Calculated properties

Calculations on α-PbO2-type TiO2 with 2 Pb for Ti and 2 O vacancies in 8 formula units (most stable arrangement identified, cell fully relaxed at 0 GPa) with GGA-PBEsol (remark: the same calculation in r2SCAN+rVV10 missed its lab check; the rutile cell is probably only metastable; the rutile cell is partly reconstructed; the α-PbO2-type cell is probably only metastable; the α-PbO2-type cell is partly reconstructed; these methods wrongly put other TiO2 phases below rutile; the α-PbO2-type cell's phonons weren't tested) yield an E − E_rutile of -52.5 meV per formula unit.

Calculations on TiO2 in the anatase structure with Ti-site substitution of 2 Te per 8 f.u. (single SQS, relaxed to zero stress) with LDA (remark: the same calculation in r2SCAN+rVV10 missed its lab check; these methods wrongly put other TiO2 phases below rutile) yield an E − E_rutile of -21.7 meV per formula unit.

With GGA-PBEsol, we obtain for calcium- and fluorine-doped TiO2 of the α-PbO2 type (1 Ca in place of titanium and 2 F in place of oxygen in 16 formula units) (most stable arrangement identified, cell fully relaxed at 0 GPa) (remark: the same calculation in r2SCAN+rVV10 missed its lab check; the rutile cell can't hold a distortion that may lower it; these methods wrongly put other TiO2 phases below rutile; the α-PbO2-type cell's phonons weren't tested) an E − E_rutile of -26.4 meV per formula unit.

Calculations on anatase TiO2 with 5 Zr for Ti in 8 formula units (one quasi-random cell, stress-free) with r2SCAN+rVV10 (remark: this method missed its lab check; these methods wrongly put other TiO2 phases below rutile) yield an E − E_rutile of -1.3 meV per formula unit.

Calculations on N-substituted anatase TiO2 with 2 of the O atoms replaced and 1 removed in every 8 formula units (most stable arrangement identified, cell fully relaxed at 0 GPa) with r2SCAN+rVV10 (remark: this method missed its lab check; these methods wrongly put other TiO2 phases below rutile) yield an E − E_rutile of -70.5 meV per formula unit.

Calculations on anatase TiO2 with 2 Zn for Ti and 2 O vacancies in 8 formula units (lowest arrangement found, stress-free) with HSE06 on r2SCAN+rVV10 geometries (remark: the same calculation in r2SCAN+rVV10 missed its lab check; the rutile cell is probably only metastable; the anatase cell is probably only metastable; the anatase cell is partly reconstructed; these methods wrongly put other TiO2 phases below rutile) yield an E − E_rutile of -192.4 meV per formula unit.

With LDA, we obtain for the 8-formula-unit cell of α-PbO2-phase TiO2 containing 2 In and 1 W in place of Ti atoms (most stable arrangement identified, cell fully relaxed at 0 GPa) (remark: the same calculation in r2SCAN+rVV10 missed its lab check; these methods wrongly put other TiO2 phases below rutile; the α-PbO2-type cell's phonons weren't tested) an E − E_rutile of -87.6 meV per formula unit.

With HSE06 on r2SCAN+rVV10 geometries, we obtain for α-PbO2-type TiO2 with 2 In for Ti and 1 Mo for Ti in 8 formula units (lowest arrangement found, stress-free) (remark: the same calculation in r2SCAN+rVV10 missed its lab check; these methods wrongly put other TiO2 phases below rutile; the α-PbO2-type cell's phonons weren't tested) an E − E_rutile of -38.0 meV per formula unit.

With HSE06 on r2SCAN+rVV10 geometries, we obtain for an anatase TiO2 supercell of 8 formula units with 1 Sr substituting for Ti and 2 F for O (most stable arrangement identified, cell fully relaxed at 0 GPa) (remark: the same calculation in r2SCAN+rVV10 missed its lab check; these methods wrongly put other TiO2 phases below rutile) an E − E_rutile of -159.4 meV per formula unit.

Calculations on anatase TiO2 with 2 Y for Ti and 2 interstitial Li in 8 formula units (lowest arrangement found, stress-free) with GGA-PBEsol (remark: the same calculation in r2SCAN+rVV10 missed its lab check; the anatase cell is partly reconstructed; these methods wrongly put other TiO2 phases below rutile) yield an E − E_rutile of -69.5 meV per formula unit.

With HSE06 on r2SCAN+rVV10 geometries, we obtain for Ba-substituted, oxygen-deficient TiO2 (α-PbO2 type, 1 Ti replaced and 1 O removed per 16 f.u.) (most stable arrangement identified, cell fully relaxed at 0 GPa) (remark: the same calculation in r2SCAN+rVV10 missed its lab check; the rutile cell is partly reconstructed; the rutile cell can't hold a distortion that may lower it; the α-PbO2-type cell is partly reconstructed; these methods wrongly put other TiO2 phases below rutile; the α-PbO2-type cell's phonons weren't tested) an E − E_rutile of -35.1 meV per formula unit.

Calculations on TiO2 in the anatase structure with Ti-site substitution of 4 Hf per 8 f.u. (single SQS, relaxed to zero stress) with LDA (remark: the same calculation in r2SCAN+rVV10 missed its lab check; these methods wrongly put other TiO2 phases below rutile) yield an E − E_rutile of -36.8 meV per formula unit.

Calculations on the α-PbO2-type polymorph of TiO2 with 1 substitutional Zr (Ti site) per 16 TiO2 units (zero applied stress) with r2SCAN+rVV10 (remark: this method missed its lab check; these methods wrongly put other TiO2 phases below rutile; the α-PbO2-type cell's phonons weren't tested) yield an E − E_rutile of -36.4 meV per formula unit.

With GGA-PBEsol, we obtain for aluminum- and fluorine-doped TiO2 of the α-PbO2 type (1 Al in place of titanium and 1 F in place of oxygen in 16 formula units) (most stable arrangement identified, cell fully relaxed at 0 GPa) (remark: the same calculation in r2SCAN+rVV10 missed its lab check; these methods wrongly put other TiO2 phases below rutile; the α-PbO2-type cell's phonons weren't tested) an E − E_rutile of -11.9 meV per formula unit.

Calculations on TiO2 in the anatase structure with Ti-site substitution of 1 Zr per 8 f.u. (zero applied stress) with LDA (remark: the same calculation in r2SCAN+rVV10 missed its lab check; these methods wrongly put other TiO2 phases below rutile) yield an E − E_rutile of -39.4 meV per formula unit.

Calculations on (N, F) co-doped anatase TiO2 (1 N_O + 1 F_O in 16 f.u.) (most stable arrangement identified, cell fully relaxed at 0 GPa) with HSE06 on r2SCAN+rVV10 geometries (remark: the same calculation in r2SCAN+rVV10 missed its lab check; these methods wrongly put other TiO2 phases below rutile) yield an E − E_rutile of -87.3 meV per formula unit.